First-principles data

[r²SCAN] ScPtAl (Pnma): elastic tensor component C44 = 71.5 GPa, elastic tensor component C55 = 11.2 GPa, elastic tensor component C66 = 43.6 GPa
[r²SCAN] Mg₄PtAg₃ (P4/mmm): ħω_p = 7.51 eV, square root of the mean-square Fermi velocity = 11.3 ×10⁵ m/s, ρ0λ product = 10.2 ×10⁻¹⁶ Ω m², smallest intraband plasma frequency = 7.35 eV, maximum plasma frequency = 7.59 eV, ρλ product along the best axis = 9.96 ×10⁻¹⁶ Ω m²
[r2SCAN+rVV10] Mg₆Bi₃Sb (Cmc2₁): effective electron mass in the c direction = 0.20 m₀, effective electron mass in the b direction = 0.22 m₀, a-axis electron effective mass = 0.45 m₀
[r²SCAN] Y₃V₂N₆ (I4/mmm): ħω_p = 2.82 eV, square root of the mean-square Fermi velocity = 4.03 ×10⁵ m/s, ρ0λ product = 28.2 ×10⁻¹⁶ Ω m², smallest intraband plasma frequency = 1.04 eV, maximum plasma frequency = 3.37 eV, ρλ product along the best axis = 20.5 ×10⁻¹⁶ Ω m²
[r²SCAN] CoPtZnAl (F-43m): elastic tensor component C11 = 225 GPa, elastic tensor component C12 = 147 GPa, elastic tensor component C44 = 108 GPa
[r²SCAN] Sc₃Mg₂Ni₃ (P6₃/mcm): ε2^inter(3 eV) = 12, ε2^inter(5 eV) = 4.9
[HSE] NaTaTeO₆ (P-31c): computed minimum direct band gap = 4.36 eV, computed band gap in the presence of spin-orbit coupling = 4.22 eV, computed direct band gap with SOC = 4.32 eV
[r2SCAN+rVV10] SrAcAsSe (R3m): computed direct band gap with SOC = 1.35 eV
[r²SCAN] HfRh2 (Pnma): ⟨ε2^inter⟩ (800–2500 nm) = 46
[r²SCAN] BaLaZrN3 (P21/m): incompressibility = 107 GPa
[r2SCAN+U] CrSnO(BO₃) (Pnma): formation enthalpy = -2.25 eV atom⁻¹
[r²SCAN] Ca2Y (Cmcm): D(EF) = 0.99 per eV per atom
[r2SCAN+rVV10] RhBi₄Te (C2/c): resistivity × MFP, worst axis = 66.4 ×10⁻¹⁶ Ω m²
[HSE] KBaTaS₄ (P2₁/m): computed E_gap = 3.47 eV
[r²SCAN] Sc₂B₃C (Pmm2): mean atomic volume = 9.4 A^3/atom
[r2SCAN shifted to the HSE06 gap] LiLa2CuO2Te2 (P-4m2): ordinary refractive index at 589 nm = 2.76, refractive index for 589 nm light polarised parallel to the c-axis = 2.68